Computed values

We ran HSE06 with independent particles, at long wavelengths on NaTaO2 (P-6m2, hexagonal) (wavelength: 589) and found that its long-wavelength refractive index (HSE06-IPA) is 2.50 and its static-limit birefringence Δn(0) at the HSE06 independent-particle level is 0.775. When 2H-SnS2 (P-3m1, trigonal) (wavelength: 662) is calculated with HSE06 with independent particles, at long wavelengths, the long-wavelength refractive index (HSE06-IPA) is 2.63 and the static-limit birefringence Δn(0) at the HSE06 independent-particle level is 0.087. In the lab, SnS2 (P-3m1) shows a refractive index of 2.85 (at 589 nm, middle principal value) and a size of the birefringence of 0.69 (CdI2 type, single crystal, at 690 nm). We ran HSE06 with independent particles, at long wavelengths on Cu4Mg2HfTiO8 (C2, monoclinic) (wavelength: 589) and found that its long-wavelength refractive index (HSE06-IPA) is 2.13 and its static-limit birefringence Δn(0) at the HSE06 independent-particle level is 0.132. When Li3LuAt6 (P312, trigonal) (wavelength: 193) is calculated with HSE06 with independent particles, at long wavelengths, the long-wavelength refractive index (HSE06-IPA) is 2.23 and the static-limit birefringence Δn(0) at the HSE06 independent-particle level is 0.003. We ran HSE06 with independent particles, at long wavelengths on CaThP2 (R-3m, rhombohedral) (wavelength: 248) and found that its long-wavelength refractive index (HSE06-IPA) is 3.23 and its static-limit birefringence Δn(0) at the HSE06 independent-particle level is 0.206. We ran HSE06 with independent particles, at long wavelengths on Bi2O2S (Pnnm) (wavelength: 193) and found that its long-wavelength refractive index (HSE06-IPA) is 2.85 and its static-limit birefringence Δn(0) at the HSE06 independent-particle level is 0.225. We ran HSE06 with independent particles, at long wavelengths on perovskite CaHfS3 (wavelength: 248) and found that its long-wavelength refractive index (HSE06-IPA) is 2.62 and its static-limit birefringence Δn(0) at the HSE06 independent-particle level is 0.057. When trirutile Cr2WO6 (wavelength: 193) is calculated with HSE06 with independent particles, at long wavelengths, the long-wavelength refractive index (HSE06-IPA) is 2.31 and the static-limit birefringence Δn(0) at the HSE06 independent-particle level is 0.123. When LaAgO2 (P2/c, monoclinic) (wavelength: 193) is calculated with HSE06 with independent particles, at long wavelengths, the long-wavelength refractive index (HSE06-IPA) is 2.05 and the static-limit birefringence Δn(0) at the HSE06 independent-particle level is 0.077. We ran HSE06 with independent particles, at long wavelengths on NaLaPt2O6 (Pmn21) (wavelength: 193) and found that its long-wavelength refractive index (HSE06-IPA) is 2.66 and its static-limit birefringence Δn(0) at the HSE06 independent-particle level is 0.057. We ran HSE06 with independent particles, at long wavelengths on Mg2CrH6 (C2/c) (wavelength: 193) and found that its long-wavelength refractive index (HSE06-IPA) is 2.28 and its static-limit birefringence Δn(0) at the HSE06 independent-particle level is 0.161. We ran HSE06 with independent particles, at long wavelengths on ordered Mg0.75Cd0.25S (Pm-3m, cubic) (wavelength: 193) and found that its long-wavelength refractive index (HSE06-IPA) is 2.33 and its static-limit birefringence Δn(0) at the HSE06 independent-particle level is 0.000.